CsRb2PdF5 (space group P4/mbm, tetragonal); r²SCAN; rms displacement along one axis at 298 K (Cs): 0.161 Å; rms displacement along one axis at 298 K (Rb): 0.130 Å; rms displacement along one axis at 298 K (Pd): 0.112 Å; rms displacement along one axis at 298 K (F): 0.167 Å
2H-zinc(II) sulfide; r²SCAN; rms displacement along one axis at 298 K (Zn): 0.102 Å; rms displacement along one axis at 298 K (S): 0.089 Å